Fe11Si (space group C2/m), Co substituting for Fe (site 1 of 5), 1 in 33
functional: SevenNet-l3i5 (machine-learned potential)
substitutional energy: 0.02 eV

Zr3TaSe8, sheet
functional: optPBE-vdW
work function φ: 5.19 eV

hexagonal Al$_2$N$_3$Sc (space group P$\bar{6}$m2, no. 187)
functional: HSE06 hybrid DFT
a: 3.466 Å
c-axis lattice parameter: 12.68 Å

tetragonal Ba$_2$MgPd$_4$Sb$_3$ (space group P$\bar{4}$m2, no. 115), neutral antimony-on-palladium antisite (site 1 of 3), 40-atom cell
functional: r2SCAN meta-GGA
mean radial shift ⟨Δr⟩ of the defect's first neighbours (negative if inward): 0.271 Å
largest displacement of a host atom: 0.275 Å

tetragonal Cr$_5$Ir (space group P4/mmm, no. 123)
functional: DFT (PBEsol)
S-wave velocity of the polycrystalline material: 3.491 km s⁻¹
Debye temperature from elastic wave velocities: 511.4 K

Y3NiPtAg3 (space group P-62c)
functional: r2SCAN meta-GGA
heat of formation: -0.57 eV per atom

monoclinic O$_4$RhSb (space group P2$_1$/c, no. 14)
functional: SevenNet-l3i5 (machine-learned potential)
heat of formation: -1.08 eV per atom

D019 InTi$_3$, copper substituting for indium, 25% Cu
functional: OFR2
density of states within about 0.4 eV of the Fermi energy: 1.345 states/eV per atom

monoclinic S$_4$Se$_2$Sn$_2$Zr (space group C2/m, no. 12), 2D slab, 1 layer
functional: rVV10
IP: 6.43 eV

AgCu$_7$, film with its surfaces parallel to the (100) planes, about 7 Å thick, with Rh for the outermost Ag
functional: HSE06 hybrid DFT
computed E$_{gap}$: 0.00 eV

orthorhombic Ca$_2$Na$_3$O$_6$Ta (space group Fddd, no. 70), nitrogen substituting for oxygen (site 1 of 2), 1 in 12
functional: r2SCAN meta-GGA
net spin magnetization integrated over the cell: 1 Bohr magnetons
largest atomic spin magnetic moment: 0.695 Bohr magnetons

MgPPd$_3$, film with its surfaces parallel to the (010) planes, about 8 Å thick (on the ordered crystal's own axes), with Zn for the outermost Mg
functional: HISS+SOC
work function φ: 4.98 eV